Simulation summary

* amorphous Ge6Si28Te19Se47: r2SCAN (remark: a learned potential made the glass) static dielectric constant 7.346
* amorphous Ge28As29Te23Se20: r2SCAN (remark: a learned potential made the glass) static dielectric constant 17.360
* amorphous Y37Hf33Zr30 oxide: r2SCAN (remark: a learned potential made the glass) static dielectric constant 21.287
* amorphous Si57Ca27Ge16 oxide: r2SCAN (remark: a learned potential made the glass) static dielectric constant 6.607
* amorphous 63ZnO·21.2In2O3·15.8Al2O3: r2SCAN (remark: a learned potential made the glass) static dielectric constant 12.791
* amorphous 41.2B2O3·30.9ZnO·22.1SiO2·5.9K2O: r2SCAN (remark: a learned potential made the glass) static dielectric constant 5.882
* amorphous 66.7ZrO2·18.2Ta2O5·12.1BaO·3La2O3: r2SCAN (remark: a learned potential made the glass) static dielectric constant 21.896
* amorphous Hf38Al36Zr26 oxide: r2SCAN (remark: a learned potential made the glass) static dielectric constant 17.180
* amorphous 71.5SiO2·21.2Y2O3·7.3GeO2: r2SCAN (remark: a learned potential made the glass) static dielectric constant 8.560
* amorphous Al77B18Si5 oxide: r2SCAN (remark: a learned potential made the glass) static dielectric constant 7.753
* amorphous 52.7In2O3·27.5ZnO·19.8HfO2: r2SCAN (remark: a learned potential made the glass) static dielectric constant 17.726
* amorphous Hf60Sc23La17 oxide: r2SCAN (remark: a learned potential made the glass) static dielectric constant 20.495
* amorphous 69.9TiO2·17.2La2O3·5.5Bi2O3·7.4PbO: r2SCAN (remark: a learned potential made the glass) static dielectric constant 25.827
* amorphous (HfO2)0.964(La2O3)0.036: r2SCAN (remark: a learned potential made the glass) static dielectric constant 19.764
* amorphous 60.3HfO2·27.9SrO·11.7Nb2O5: r2SCAN (remark: a learned potential made the glass) static dielectric constant 16.810
* amorphous Si0.86Y0.14O0.397N1.022: r2SCAN (remark: a learned potential made the glass) static dielectric constant 9.197
* amorphous P10Te30Se60 (at.%): r2SCAN+rVV10 (remark: a learned potential made the glass) static dielectric constant 26.0
* amorphous Si79H21 (at.%, 2.191 g/cm3): r2SCAN (remark: a learned potential made the glass) static dielectric constant 13.947
* amorphous 62.9HfO2·14.3Al2O3·14.9SiO2·8TiO2: r2SCAN (remark: a learned potential made the glass) static dielectric constant 14.728
* amorphous Al57Si20B16Sr7 oxide: r2SCAN (remark: a learned potential made the glass) static dielectric constant 7.613
* amorphous 72.6HfO2·19.7Nb2O5·7.6Al2O3: r2SCAN (remark: a learned potential made the glass) static dielectric constant 18.052
* amorphous Si0.65Al0.21Y0.14O1.26N0.376: r2SCAN (remark: a learned potential made the glass) static dielectric constant 8.203
* amorphous Si0.78Al0.22O0.42N0.98: r2SCAN (remark: a learned potential made the glass) static dielectric constant 7.719
* amorphous La18.18Hf18.18O63.64 (at.%): r2SCAN (remark: a learned potential made the glass) static dielectric constant 21.95, electronic dielectric constant 4.19